Calculated properties

## 2H-vanadium diselenide
PBE+D3(BJ) results
ΔH$_f$: -0.69 eV per atom

## rhombohedral Pb$_2$NCl (R$\bar{3}$m), pressurized to 3 GPa
GGA-PBE results
DOS near E$_F$ (about ±0.2 eV): 0.122 states/eV per atom

## Mn2AlO5 (Cmcm)
PBE+U results
average volume per atom: 10.9 Å³/atom

## tetragonal Cd$_2$TeSe (P4/mmm)
rev-vdW-DF2 results
average volume per atom: 25.7 Å³/atom

## monoclinic Ge$_3$Si (Cm)
GGA-PBE results
lattice constant a: 13.31 Å
unit-cell parameter b: 4.021 Å
lattice parameter c: 11.34 Å
density ρ: 4.462 g/cm³
nearest-neighbor distance averaged over all atoms: 2.441 Å
interaxial angle β in the conventional cell: 115.2 degrees

## L10-ordered PtFe, (110)-plane biaxial strain: -3%
GGA-PBEsol results
remark: not the ground state
out-of-plane strain normal to (110): 3.417 %

## cubic MoAg (Pm$\bar{3}$m)
GGA-PBE results
average volume per atom: 16.7 Å³/atom

## rhombohedral HfZrCN (R3m)
LDA results
density ρ: 10.36 g/cm³
nearest-neighbor distance averaged over all atoms: 2.269 Å
lattice constant a: 3.223 Å
lattice parameter c: 15.80 Å
avg. NN distance at the Zr site (6 neighbors): 2.296 Å

## orthorhombic HfTiGe$_2$ (Cmmm)
PET-OMAD-S (machine-learned potential) results
ΔH$_f$: -0.53 eV per atom

## monoclinic Ga$_3$AlO$_6$ (Cm), (100)-plane biaxial strain: -0.5%
PBE+SOC results
hole effective mass (harmonic mean over directions): 3.392 m0

## orthorhombic AlBN$_2$ (Pmm2), pressurized to 3 GPa
PBE0 results
calculated energy band gap: 4.77 eV

## Ba2RuTaO6 (P4/mmm)
r²SCAN results
ΔH$_f$: -2.71 eV per atom

## orthorhombic GaAl$_3$As$_3$Sb (Ima2)
SevenNet-0 (machine-learned potential) results
average volume per atom: 25.0 Å³/atom

## hexagonal MgIn$_2$SiO$_6$ (P$\bar{6}$m2), fixed CdIn$_2$SiO$_6$ cell
PBE+D3(BJ) results
remark: doubtful
DOS near E$_F$ (about ±0.2 eV): 0.025 states/eV per atom

## orthorhombic SrCdAsBr (Pmm2)
PBE+D3(BJ) results
average volume per atom: 29.6 Å³/atom

## monoclinic MoHfSe2Te2 (P2/m)
GGA-PBEsol results
remark: doubtful: it relaxed to a cell whose proportions differ from the given one's by over 8%
average volume per atom: 23.6 Å³/atom

## GaAlAsSb (Pmm2)
r²SCAN+D3(BJ) results
calculated direct gap E$_g$,dir: 0.592 eV

## monoclinic TaVO$_5$ (P2/m)
MS2 results
remark: doubtful
electron effective mass: 0.74 m0

## monoclinic NbSi$_3$C$_2$Ge$_2$ (Cm)
GFN1-xTB (tight binding) results
remark: without LO-TO splitting
maximum zone-center phonon frequency (no LO-TO splitting): 820 cm-1

## Li2TiMoO6 (R3)
PET-OMAD-S (machine-learned potential) results
Voigt–Reuss–Hill shear modulus: 55.22 GPa
Hill-averaged Young's modulus: 141.6 GPa
elastic modulus C$_{11}$: 198.9 GPa
elastic modulus C$_{12}$: 52.81 GPa
elastic modulus C$_{13}$: 64.02 GPa
elastic modulus C$_{33}$: 215.8 GPa

## trigonal YAlN$_2$ (P3m1)
GGA-PBEsol results
remark: doubtful
hole effective mass (harmonic mean over directions): 1.903 m0

## CsCl-type IrGa, fixed IrAl cell
PW91 results
remark: doubtful: differences from other cells or methods may come from unequal k-meshes, smearings or other settings
longitudinal sound velocity v$_l$ (polycrystalline): 5.117 km/s
transverse elastic wave velocity in the polycrystal: 2.357 km/s
θ$_D$ from elastic constants: 329.9 K

## orthorhombic Fe$_2$Co$_2$PtNi (Amm2)
GGA-PBE results
DOS near E$_F$ (about ±0.4 eV): 0.958 states/eV per atom
spin polarization near E$_F$: -59.14 %
largest local spin magnetic moment μ$_{spin}$: 2.792 μB

## vanadium disulfide, atomically thin sheet, in-plane ε$_{xx}$ = ε$_{yy}$ = +1%
PBEsol+U results
magnetization M: 0.33 Bohr magnetons per atom